Calculations on O6PuW (R-3) with derived from Berry phases for the Born charges (r²SCAN+U) yield a largest principal Born effective charge of W of 11.93 e.